Simulation summary

| Compound | Space group | System | Method | Remark | Result |
|---|---|---|---|---|---|
| film of Pnma ZrPtGe(100) on Pm-3m potassium magnesium hydride (100) | - | - | r2SCAN+rVV10 with HSE06 band edges | this method failed a lab check: a barrier's change between two metals on one substrate | n-type SBH 0.20 eV; p-type SBH 3.42 eV |
| GaSi3C3N | Pm, No. 6 | - | r2SCAN meta-GGA | - | largest linear electro-optic coefficient 0.40 pm/V; largest product of the cubed refractive index and the Pockels coefficient 6.27 pm/V; maximum electro-optic figure of merit n³r/ε (ε along the field) 0.63 pm/V |
| KLaFe(CN)6 | P-31c, No. 163 | electrons | r2SCAN with spin–orbit coupling | The electrons are so heavy that they may hop rather than move in bands, which the calculation assumes | maximum S²σ/τ at room temperature 0.69 ×10¹⁰ W/(m K² s); maximum S²σ/τ at 600 K 0.48 ×10¹⁰ W/(m K² s); maximum S²σ/τ at 900 K 0.52 ×10¹⁰ W/(m K² s) |
| MoMnB3 | Cmcm, No. 63 | - | r2SCAN with spin–orbit coupling | - | orbital moment per Mn atom (M ∥ c) 0.012 μ_B; orbital moment of Mn for a-axis magnetisation 0.018 μ_B |
| ScCrPd4Ga2 | P4/mmm, No. 123 | - | r2SCAN with spin–orbit coupling | - | magnetocrystalline anisotropy constant -0.20 MJ/m³; magneto-crystalline anisotropy energy E_MCA -0.15 meV per magnetic atom |
| TaNi9In2 | P4/mmm | - | r2SCAN with spin–orbit coupling | - | magnetocrystalline anisotropy constant 0.0094 MJ/m³; magneto-crystalline anisotropy energy E_MCA 0.0022 meV per magnetic atom |
| Bi3InMo2O12 | C2/c, No. 15 | indium antisite on the bismuth site (In_Bi), 4e site at (0, 0.16, 0.25), most favorable growth conditions for the defect | r2SCAN with HSE06 band edges | - | formation energy in the +1 charge state with the Fermi level at the valence band maximum 1.11 eV; formation energy in the 0 charge state with the Fermi level at the valence band maximum 1.08 eV |
| MgFeP4O12 | C2/c | at 600 K | r2SCAN+U | - | phonon thermal conductivity (κph) 1.6 W/(m·K); κ_lat without phonon-isotope scattering 1.6 W/(m·K); thermal diffusivity due to phonons 0.56 mm²/s; heat-capacity-weighted anharmonic phonon linewidth as a percentage of frequency 3.9 |
| TlAlGeS3 | P2_1/m, No. 11 | arsenic on the germanium site (As_Ge) | DD-RSH-CAM | - | (+/-) charge transition level above the VBM 0.75 eV; (+/-) charge transition level below the CBM 0.46 eV |
| gold(001)/lanthanum gallate (010) (orthorhombic perovskite type) stack | - | - | r2SCAN+rVV10 | this method failed a lab check: a work of adhesion's change between two substrates | ideal work of separation 0.73 J m⁻²; adhesion work (no more than twice the surface energy of the metal) 0.73 J m⁻²; contact angle (CA) 121 ° |
| pyrochlore Gd2Ir2O7 | - | - | r2SCAN meta-GGA | - | abs(CQ) for Ir 220 MHz; highest pure quadrupole resonance frequency of iridium 110 MHz |
| SrHgPaBr6 | P-31c | - | r2SCAN+rVV10 | - | EFG Vzz (Hg) 0.54 ×10²¹ V/m²; EFG asymmetry parameter η at the Hg site 0.00 |
| Cu10Te4S13 | Cm, No. 8 | antimony on the tellurium site (Sb_Te), crystallographic site 2a located at 0.21, 0, 0.53 | HSE06 hybrid DFT | - | (0/-) charge transition level above the VBM 0.07 eV; (0/-) charge transition level below the CBM 1.18 eV |
| P2_1/m niobium triselenide (001) on top of C2/c lutetium niobate (010) | - | - | r2SCAN+rVV10 | this method failed a lab check: work of separation | ideal work of separation 0.26 J m⁻² |
| Y3Au2Sn4 | C2/m | 197Au Mössbauer spectrum | r2SCAN meta-GGA | - | quadrupole splitting ΔEQ of Au 1.93 mm/s; EFG Vzz (Au) 17.9 ×10²¹ V/m²; EFG asymmetry parameter η at the Au site 0.31 |
| TmAcWO6 | P312, No. 149 | gadolinium on the actinium site (Gd_Ac), at the allowed chemical potentials that minimize its formation energy | r2SCAN with HSE06 band edges | - | formation energy in the +1 charge state with the Fermi level at the valence band maximum -0.14 eV; formation energy in the 0 charge state with the Fermi level at the valence band maximum 0.86 eV |
| Na3Mg(CO3)(PO4) | P2_1/m, No. 11 | at T = 300 K | r2SCAN meta-GGA | - | Γ_4ph as a percentage of Γ_total for heat-carrying phonons 15; coherences' conductivity κC as a percentage of total lattice thermal conductivity 27 |
| Zr2CuSi | P2_1/m, No. 11 | - | r2SCAN meta-GGA | - | mean atomic volume 18 Å³/atom |
| CaAgAuAl2 | Imm2, No. 44 | - | r2SCAN meta-GGA | - | EFG Vzz (Au) -17.5 ×10²¹ V/m²; EFG asymmetry parameter η at the Au site 0.03; abs(CQ) for Au 232 MHz; highest pure quadrupole resonance frequency of gold 116 MHz |
| Ba2WO3F4 | Cc, No. 9 | promethium on the barium site (Pm_Ba), 4a site, fractional coordinates 0, 0.12, 0, growth limit where the defect forms most readily | r2SCAN with HSE06 band edges | further charges may be stable | formation energy in the +1 charge state with the Fermi level at the valence band maximum -3.46 eV; formation energy in the 0 charge state with the Fermi level at the valence band maximum 0.83 eV |
| MgIr4Sn6 | I-42m, No. 121 | - | r2SCAN meta-GGA | - | abs(CQ) for Ir 81.9 MHz; highest pure quadrupole resonance frequency of iridium 42.2 MHz |
| Mn5Ru | Cmmm, No. 65 | - | r2SCAN with spin–orbit coupling | - | magnetocrystalline anisotropy constant 0.017 MJ/m³; magneto-crystalline anisotropy energy E_MCA 0.0018 meV per magnetic atom |
| In2Ga5 | C2/m, No. 12 | - | r2SCAN meta-GGA | - | energy above hull (E_hull) 51 meV atom⁻¹ |
| SnS2 on Bi2Se3 | - | - | r2SCAN+rVV10 | - | interface dipole energy 0.001 eV |